DFT results

Task: estimate the r2SCAN-D4/SMD//B3LYP-D4 result for the aqueous reaction H4O6Si4 (SMILES O1[SiH]2O[SiH]3O[SiH]1O[SiH](O2)O3) + H3PO4 → H7O10PSi4 (SMILES O=P(O)(O)O[SiH]1O[SiH]2O[SiH](O)O[SiH](O2)O1) (1 M in pure H2O, no dissociation, no explicit solvent waters) (remark: checked against only a few measurements).
Answer: reaction Gibbs energy Δ<sub>r</sub>G at 25 °C -59.9 kJ/mol

Task: estimate the ωB97X-D3(BJ) result for gaseous GeClBr3⁻ (doublet, anion of: tribromochlorogermane).
Answer: Hirshfeld charge on Ge 0.20 e, Hirshfeld charge on Cl -0.26 e, lowest net atomic charge on Br from Hirshfeld population analysis -0.34 e, most positive stockholder (Hirshfeld) charge of any Br atom -0.26 e, Hirshfeld spin population on the Ge atom 0.31 and Hirshfeld spin population on the Cl atom 0.06

Task: estimate the r2SCAN-D4//ωB97X-D3(BJ) result for the exchange reaction AlH(CH<sub>3</sub>)<sub>2</sub>(g) + Zn(C<sub>2</sub>H<sub>5</sub>)<sub>2</sub>(g) → AlH(C<sub>2</sub>H<sub>5</sub>)(CH<sub>3</sub>)(g) + Zn(C<sub>2</sub>H<sub>5</sub>)(CH<sub>3</sub>)(g) (remark: not checked against measurements; the saddle lies below the separated products; part of the path wasn't followed, so the barrier may be higher).
Answer: H(TS) − ΣH(isolated reactants) at 298 K for the singlet path -52.4 kJ/mol

Q: What does r2SCAN with semicore states give for a Zn atom (bonded to 4 O at 1.87 to 2.11 Å) in underdense amorphous InGaZnO<sub>4</sub> of density 4.75 g/cm³ (defect-free quenched configuration #3) (remark: such values missed their lab check; a learned potential made the glass)?
A: The ⁶⁷Zn C_Q is -29.0 MHz.

Task: estimate the LAK on r2SCAN geometries result for a Ga atom (bonded to 4 O; 2.80 Å from the defect) at interstitial H (charge +1; as a hydroxyl; nearest metals Ga at 2.3 Å, In at 2.5 Å, Ga at 2.7 Å, Ga at 2.8 Å and In at 3.1 Å) in non-crystalline In-Ga oxide of metal composition In:Ga = 1:2 (remark: such values missed their lab check; a learned potential made the glass).
Answer: ⁷¹Ga quadrupolar coupling constant C_Q 15.4 MHz

Q: What does PBEsol + Boltzmann transport give for the bcc W(110) surface with randomly deposited Cl at a coverage of 4.4 atoms/nm² after annealing (mean of 2 realizations, slab cross-section 114 Å²) (remark: the same calculation in r2SCAN missed its lab check)?
A: The 1 - p (0 for a specular surface) is 0.466, the resistivity size-effect coefficient per surface, Δρ × t, thick-film limit, average over current directions is 6.26 μΩ cm nm, the resistivity size-effect coefficient per surface, Δρ × t, thick-film limit, transport along [001] is 6.76 μΩ cm nm and the resistivity size-effect coefficient per surface, Δρ × t, thick-film limit, transport along [1-10] is 5.76 μΩ cm nm.

Q: What does RPBE//rev-vdW-DF2 give for the step in which adsorbed CH<sub>3</sub>C(CH)C(CH<sub>2</sub>)(CH<sub>3</sub>)O and adsorbed O react to give adsorbed CH<sub>3</sub>C(C)C(CH<sub>2</sub>)(CH<sub>3</sub>)O and adsorbed OH on Ru(0001)?
A: The E<sub>TS</sub> − E<sub>IS</sub>, with the reactants adsorbed separately as the initial state is 1.34 eV.

Q: What does HSE06 on r2SCAN geometries give for an O atom (bonded to 1 In and 2 Ga; 2.98 Å from the defect) at an O vacancy (charge +2; the missing O was bonded to 1 In and 2 Ga; nearest metals Ga at 2.0 Å, Ga at 2.1 Å, In at 2.2 Å, Ga at 3.2 Å and In at 3.2 Å) in non-crystalline In-Ga oxide of metal composition In:Ga = 3:1 (remark: such values missed their lab check; a learned potential made the glass; the sign means little, as η is near 1)?
A: The nuclear quadrupole coupling constant C_Q of ¹⁷O is 4.85 MHz.

Q: What does optB88-vdW//rev-vdW-DF2 give for the reaction Ir(EtCp)(chd)(g) + 9/4 CH3OH(g) → Ir(s) + 13/2 C2H4(g) + 9/4 CO(g) (chd: 1,3-cyclohexadiene) (remark: this method missed its lab check, putting depositions too far uphill)?
A: The electronic energy change of the reaction, ΔE is 4.19 eV, the reaction free energy at 200 °C with each gas at 1 bar is -0.79 eV, the reaction free energy at 300 °C with each gas at 1 bar is -1.70 eV and the reaction free energy at 400 °C with each gas at 1 bar is -2.61 eV.

Task: estimate the ωB97X-D3(BJ) result for gaseous TiCl4 (name: titanium tetrachloride).
Answer: zero-point vibrational energy 0.162 eV, lowest harmonic vibrational frequency 115 cm-1 and maximum harmonic wavenumber ν̃_max 523 cm-1

Task: estimate the r2SCAN+rVV10 result for the reaction O-H* + MoO2Cl2 → O-MoO2Cl* + HCl at a full inhibitor layer of (dimethylamino)trimethylsilane (bound by SiMe3(NMe2) + H* → SiC3H9* + C2H7N; 2.5 per nm²) on (101)-oriented α-cristobalite SiO<sub>2</sub> with single ≡Si–OH groups at a surface concentration of 4.9 nm⁻² (in-plane cell area 1.63 nm²).
Answer: reacting H-Cl distance at the transition state 1.72 Å, reacting Mo-O distance at the transition state 1.99 Å, TS O–H distance (reacting, shortest of 3) 1.03 Å, reacting oxygen–hydrogen distance at the transition state, longest of 3 1.60 Å and reacting Mo-Cl distance at the transition state 2.66 Å

Q: What does transition-state theory on rev-vdW-DF2//r2SCAN+rVV10 give for the reaction SiMe3(OMe) → C4H11OSi* + H* (by C-H scission; SiMe3(OMe) = methoxytrimethylsilane) on pristine Cu(111) (0.88 nm² supercell, gas pressure 10 Pa) (remark: this method missed its lab check on sticking probabilities; assumes that the H is carried off)?
A: The log10 of the net rate per site in s⁻¹ at 150 °C, for this reaction in the absence of competing ones is -9.9, the log10 of the net rate per site in s⁻¹ at 250 °C, for this reaction in the absence of competing ones is -8.1, the log10 of the net rate per site in s⁻¹ at 350 °C, for this reaction in the absence of competing ones is -6.9 and the log10 of the net rate per site in s⁻¹ at 450 °C, for this reaction in the absence of competing ones is -6.0.

Q: What does DD-PBE0 on HSE06 geometries give for Cr incorporated on the Hf sublattice in monoclinic hafnia (charge -1, spin 3/2, about C1 symmetry, nucleus: O with 1 Cr at 1.92 Å and 2 Hf at 2.02 to 2.11 Å, 1.92 Å from the atom with the most spin)?
A: The isotropic hyperfine parameter a for ¹⁷O is 3.42 MHz, the uniaxial hyperfine constant b of the oxygen-17 nucleus (A∥ = a + 2b) is 1.82 MHz, the electric quadrupole interaction constant eQV_zz/h of O-17 is -2.15 MHz and the Voronoi atomic spin population ρ is 0.026 electrons.

Q: What does ωB97M-V//ωB97X-D3(BJ) give for gaseous CoF2 (name: cobalt difluoride)?
A: The Co 3d contribution to the hole orbital after ionisation without geometry relaxation is 91 %, the F 2p contribution to the hole orbital after ionisation without geometry relaxation is 9 % and the root-mean-square orbital radius r<sub>rms</sub> of the electron removed by vertical ionization is 0.8 Å.

Q: What does ωB97M-V/SMD//B3LYP-D4 give for the reaction H<sub>3</sub>PO<sub>4</sub> + Si<sub>2</sub>H<sub>6</sub> → P(O)(OH)<sub>2</sub>(OSiH<sub>3</sub>) + SiH<sub>4</sub> in aqueous solution (1 M in pure H2O, no dissociation, no explicit solvent waters) (remark: checked against only a few measurements)?
A: The reaction Gibbs energy Δ<sub>r</sub>G at 25 °C is -81.4 kJ/mol and the reaction electronic energy is -80.9 kJ/mol.

Task: estimate the r2SCAN+rVV10 result for Nb-substituted CaTiO<sub>3</sub> perovskite (2 Nb replacing Ti, 1 Ca vacancy, 8-f.u. cell) (minimum-energy configuration among those sampled, fully optimized, P1 symmetry, a ≤ b ≤ c in pseudocubic notation) (remark: not checked against measurements; the cell is polar, so this may be a frozen ferroelectric's response; includes local shifts around the defects).
Answer: ionic polarisation using formal charges 14.6 μC cm⁻²

Task: estimate the RPBE//rev-vdW-DF2 result for an adlayer of CH on Si-terminated C49-TiSi2(021) (axes a < c < b) (1.36 nm² cell) (remark: not checked against measurements).
Answer: adsorbate formation energy averaged over the layer, 0.7 nm⁻², with chemical potentials set by CH<sub>4</sub>(g) and H<sub>2</sub>(g) 1.05 eV, adsorbate formation energy averaged over the layer, 2.2 nm⁻², with chemical potentials set by CH<sub>4</sub>(g) and H<sub>2</sub>(g) 1.00 eV, adsorbate formation energy averaged over the layer, 3.7 nm⁻², with chemical potentials set by CH<sub>4</sub>(g) and H<sub>2</sub>(g) 1.00 eV, adsorbate formation energy averaged over the layer, 4.4 nm⁻², with chemical potentials set by CH<sub>4</sub>(g) and H<sub>2</sub>(g) 1.18 eV, adsorbate formation energy averaged over the layer, 5.9 nm⁻², with chemical potentials set by CH<sub>4</sub>(g) and H<sub>2</sub>(g) 1.44 eV and adsorbate formation energy averaged over the layer, 7.4 nm⁻², with chemical potentials set by CH<sub>4</sub>(g) and H<sub>2</sub>(g) 1.62 eV

Q: What does r2SCAN ΔSCF on r2SCAN+rVV10 geometries give for a surface Ru atom (bonded to 6 Al and 4 Ru, and to Si of the adsorbate; 0.1 Å above the adsorbate-free surface's top heavy atom; one of 2 alike) beside intact adsorbed SiCl2 on bare, unpassivated (110) RuAl (adsorbed at an areal density of 1.00/nm²) (remark: its lab check passed, but had no case like this; its calibration, in a metal, may not carry over; at best metastable, as a reacted form is lower)?
A: The Ru 3d5/2 core-level binding energy (CLBE, Fermi-level reference, aligned to one measured peak) is 278.78 eV.

Q: What does r2SCAN+rVV10 give for the clean MgO(100) surface with an adsorbed Ru_6 cluster (lowest-lying isomer found, unreacted with the support) (remark: this method missed its lab check)?
A: The binding energy per atom relative to isolated adatoms (positive = bound) is 2.68 eV, the dissociation energy for loss of one atom as an isolated adatom is 3.97 eV, the E<sub>f</sub>/atom, referenced to the bulk metal is 2.66 eV, the E<sub>b</sub>/n relative to isolated gas-phase atoms (positive = bound) is 4.01 eV, the fragmentation energy into adsorbed clusters of 4 and 2 atoms is 5.14 eV and the fragmentation energy into adsorbed clusters of 3 and 3 atoms is 5.12 eV.

Q: What does DFT-r2SCAN give for substitutional Ru on the Ti site in amorphous Ti<sub>47</sub>N<sub>33</sub>O<sub>20</sub> (mean of the per-site values) (remark: not checked against measurements; a learned potential made the glass)?
A: The E<sub>sub</sub> (vs. bulk Ru and bulk Ti) is 3.16 eV.

Q: What does DFT-r2SCAN give for interstitial N next to interstitial O in diamond cubic Si (Fd-3m) (charge -1, Cs symmetry, local vibrational mode: the highest of 5, an asymmetric Si-O-Si stretch)?
A: The kinetic energy distribution (KED) fraction for the O atom in the defect is 0.76, the squared amplitude of the normalized mass-weighted eigenvector on a Si atom 1.64 Å from the defect O is 0.10, the squared amplitude of the normalized mass-weighted eigenvector on a Si atom 1.65 Å from the defect O is 0.09, the kinetic energy distribution (KED) fraction for the N atom in the defect is 0.05 and the angle between ⟨111⟩ and the displacement of the defect O atom is 3 °.

Q: What does HSE06//r2SCAN+rVV10 give for the 2×1-reconstructed Si<sub>0.5</sub>Ge<sub>0.5</sub>(100) surface, one H per dimer atom, after 3.3 H per square nanometre are replaced by Br (1.23 nm² slab cell) (remark: one random arrangement of the alloy; r2SCAN+rVV10 missed its lab check on level shifts)?
A: The E<sub>VBM</sub> − E<sub>vac</sub> for the upper half of the slab is -5.88 eV and the conduction band minimum of the slab's upper half relative to vacuum is -4.10 eV.

Q: What does DFT-PBEsol give for the band of the symmetric C-H stretch of CH3 bonded to C (3 modes per cell) at the reacting site after the step N-H* + Hf(NEtMe)4 → N-Hf(NEtMe)3* + HNEtMe on β-Si<sub>3</sub>N<sub>4</sub>(0001) with 6.0 NH<sub>2</sub>/nm² and 6.0 NH/nm² (1.5 nm² per periodic cell) (remark: not checked against measurements; the product may have lower forms; rough, from few k-points)?
A: The IR intensity per cell summed over both in-plane directions is 97 km/mol.

Q: What does B2GP-PLYP-D3(BJ)//ωB97X-D3(BJ) give for the gas-phase dissociative ionization e⁻ + PI2 → PI + I⁺ + 2 e⁻ (remark: not checked against measurements)?
A: The thermochemical threshold E<sub>th</sub>(0 K) is 12.27 eV.

Task: estimate the detailed balance with unit sticking on rev-vdW-DF2 result for H2 adsorbed on N/Ti-terminated TiN(100) (remark: this method missed its lab check on binding energies).
Answer: common logarithm of the desorption rate coefficient k<sub>des</sub> in s⁻¹ at 200 °C 13.2, common logarithm of the desorption rate coefficient k<sub>des</sub> in s⁻¹ at 300 °C 13.2 and common logarithm of the desorption rate coefficient k<sub>des</sub> in s⁻¹ at 400 °C 13.2

Q: What does TASK give for a C dangling bond (backed by three Si, a C adatom on the hollow site) near the interface of SiO2 on the polar faces of 4H-SiC (model 4) (a-SiO<sub>2</sub>, 0.4 Å from interface 1 with the Si-terminated (0001) face of 4H-SiC) (remark: one site in one model; one charge is only metastable; the same calculation in HSE06 missed its lab check)?
A: The +1/0 trap level above the valence band edge of 4H-SiC is -0.16 eV.

Task: estimate the HISS result for a Ga dangling bond (backed by three N) near the interface of SiO2 on the polar faces of Al0.25Ga0.75N (0.6 Å into the Al0.25Ga0.75N from interface 1, the metal face, (0001), of Al0.25Ga0.75N against SiO2, Fermi level at the VBM of Al0.25Ga0.75N, against H2 molecules) (remark: one site in one model; not checked against measurements).
Answer: formation energy relative to the H-passivated site (q = +1) -2.38 eV, formation energy relative to the H-passivated site (q = 0) 1.19 eV and formation energy relative to the H-passivated site (q = -1) 5.44 eV

Q: What does DFT-HSE06 give for (Ca, Zr)-codoped w-AlN with Ca on 25% and Zr on 25% of cation sites (no applied stress, one SQS realization with cell contents Al<sub>24</sub>Ca<sub>12</sub>Zr<sub>12</sub>N<sub>48</sub>) (remark: not checked against measurements)?
A: The a-axis length is 3.430 Å and the lattice constant c is 5.147 Å.

Q: What does rev-vdW-DF2 give for cobalt monosilicide(110) (No. 198) (outer planes as cut: CoSi/Si/Si/CoSi at depths of 0.0/0.6/1.0/1.6 Å) (remark: not checked against measurements)?
A: The surface energy σ (at mid-range chemical potentials) is 2.5 J/m², the surface energy σ (Si-poor limit) is 2.7 J/m² and the surface energy σ (Si-rich limit) is 2.2 J/m².

Q: What does r2SCAN+rVV10 give for As incorporated on the Hf sublattice in 1T-hafnium disulfide (No. 164)?
A: The shortest As–S bond length, q = -1 is 2.51 Å and the As dopant offset from the lattice site at q = -1 is 0.01 Å.

Task: estimate the harmonic transition-state theory on r2SCAN+rVV10//rev-vdW-DF2 result for scission of a ring bond in cyclo[CCCCCH(O)CH]*, yielding CCHCH(O)CCC*, on Mo(110) (remark: the same calculation in rev-vdW-DF2 missed its lab check on barriers).
Answer: log10 k<sub>fwd</sub> (s⁻¹) at 200 °C 9.2, log10 k<sub>fwd</sub> (s⁻¹) at 300 °C 9.9, log10 k<sub>fwd</sub> (s⁻¹) at 400 °C 10.5 and log10(k<sub>rev</sub>/s⁻¹) at 300 °C 1.3

Task: estimate the DFT-r2SCAN result for a Zn atom (neighbours O at 1.91, 1.96, 2.01 and 2.02 Å; nearest metal In at 2.86 Å; 4.79 Å from the defect) at an O vacancy (charge +1; the missing O was bonded to 4 Zn; nearest metals Zn at 1.8 Å, Zn at 2.1 Å, Zn at 2.3 Å, Zn at 2.6 Å and Zn at 3.6 Å) in non-crystalline In-Zn oxide of metal composition In:Zn = 1:5 (remark: not checked against measurements; a learned potential made the glass; it may ionize in a larger cell; the isotropic part lacks core polarization; this form is never the stable one in HSE06).
Answer: a<sub>iso</sub>(⁶⁷Zn) 15.9 MHz, ⁶⁷Zn HFC tensor principal value of least magnitude 14.9 MHz, ⁶⁷Zn hyperfine coupling A<sub>yy</sub> (intermediate-magnitude principal value) 15.3 MHz and largest-magnitude ⁶⁷Zn A-tensor principal component 17.7 MHz